Calculations on bis(ethylcyclopentadienyl)manganese adsorbed on bare Ru(0001) slab (in-plane cell area 1.01 nm²) with r²SCAN+rVV10 (remark: crowded by its periodic images; the adsorbed molecule has a nearly broken bond) yield a minimum interatomic distance between Mn of the adsorbed molecule and Ru of the substrate surface of 2.42 Å, a minimum interatomic distance between C of the adsorbed molecule and Ru of the substrate surface of 2.24 Å, a maximum relative elongation of the molecule's Mn–C bonds on adsorption of 64 % and a net Bader charge on the adsorbed molecule of -0.20 e.